Computed values

[WC] AgSn5 in Cmmm: density of states within about 0.2 eV of the Fermi level = 0.489 states/eV per atom
[PBEsol] AgCu9 in P4/mmm, (110) surface plane, slab thickness = 7.3 Å: density of states within about 0.2 eV of the Fermi level = 0.341 states/eV per atom
[PBEsol] Ba2SrPd in Immm, (010) surface plane, slab thickness = 12.1 Å: density of states within about 0.2 eV of the Fermi level = 0.914 states/eV per atom
[AM05] Hf2PdSi2 in C2/m, (100) surface plane, slab thickness = 17.9 Å: density of states within about 0.2 eV of the Fermi level = 0.464 states/eV per atom
[r2SCAN+SOC] FrCuAs in C2/m, (010) surface plane, slab thickness = 8.3 Å: density of states within about 0.2 eV of the Fermi level = 0.943 states/eV per atom
[PBEsol] LaCuCoP2 in I-4m2: density of states within about 0.2 eV of the Fermi level = 0.618 states/eV per atom
[WC] β′-TiNi2Al: density of states within about 0.2 eV of the Fermi level = 0.858 states/eV per atom, mean Fermi velocity = 3.083 10⁵ m/s
[HSE06] V6Ga2C in I4/mmm, (101) surface plane, slab thickness = 8.8 Å: density of states within about 0.2 eV of the Fermi level = 0.394 states/eV per atom
[r2SCAN] Sc3Te4 in C2/m, (110) surface plane, slab thickness = 11.6 Å: density of states within about 0.2 eV of the Fermi level = 0.473 states/eV per atom
[EV93] Rh8Pt, (110) slab, around 11 Å thick, {100} surface in the parent cubic setting, substitutional Co on the outermost Rh sites: density of states within about 0.2 eV of the Fermi level = 1.178 states/eV per atom, spin polarisation near the Fermi level = -26.97 %, largest spin moment on one atom = 2.084 μB
[r2SCAN+rVV10] Ca2MgPd2 in Immm: density of states within about 0.2 eV of the Fermi level = 0.405 states/eV per atom
[PBEsol] Y3C in Immm: density of states within about 0.2 eV of the Fermi level = 1.314 states/eV per atom, mean Fermi velocity = 2.135 10⁵ m/s
[PBEsol] TaZn3 in P63/mmc, (0001) surface, 6.7 Å film: density of states within about 0.2 eV of the Fermi level = 0.932 states/eV per atom
[HSE06] Ca6Pt5Au in Immm, (001) surface, 7.3 Å film (remark: doubtful): density of states within about 0.2 eV of the Fermi level = 0.221 states/eV per atom
[PBEsol] W3GaAl3Ge2 in C2, (001) surface plane, slab thickness = 20.0 Å: density of states within about 0.2 eV of the Fermi level = 0.428 states/eV per atom
[r2SCAN+SOC] Hf2Pt3Pd in P4mm, (110) surface plane, slab thickness = 9.7 Å (remark: doubtful): density of states within about 0.2 eV of the Fermi level = 0.362 states/eV per atom
[rev-vdW-DF2] Al2B3As3Sb2 in Imm2, (010) surface plane, slab thickness = 7.5 Å (remark: doubtful: the cells may differ in a second way, such as a distortion that only some of them made, so their differences needn't come from the stated change): density of states within about 0.2 eV of the Fermi level = 0.191 states/eV per atom
[r2SCAN] L21 ScPd2Al, (110) surface plane, slab thickness = 11.1 Å: density of states within about 0.2 eV of the Fermi level = 0.568 states/eV per atom
[HSE06] Sc2PdAg in P4/mmm, (110) surface plane, slab thickness = 11.7 Å (remark: doubtful: the k-mesh, or the interpolation on it, may be too coarse): density of states within about 0.2 eV of the Fermi level = 0.586 states/eV per atom
[r2SCAN] CsCl-type NpAs in Pm-3m, (110) surface, 12.1 Å film: density of states within about 0.2 eV of the Fermi level = 0.932 states/eV per atom, spin polarisation near the Fermi level = 81.64 %, largest spin moment on one atom = 3.992 μB
[HSE06] FePtCu in Imm2, (100) surface, 4.0 Å film: density of states within about 0.2 eV of the Fermi level = 0.284 states/eV per atom, spin polarisation near the Fermi level = -25.90 %
[HSE06] FeSi, (110) slab, thickness ~14 Å, Ru replacing the outermost Fe atoms: density of states within about 0.2 eV of the Fermi level = 0.153 states/eV per atom
[SOGGA] Ti2TaBi, (110) slab, thickness ~12 Å, Sb replacing the outermost Bi atoms: density of states within about 0.2 eV of the Fermi level = 0.868 states/eV per atom
[HSE06] ZrPd2Zn2, (100) slab, thickness ≈ 11 Å, indices referred to the ordered cell: density of states within about 0.2 eV of the Fermi level = 0.540 states/eV per atom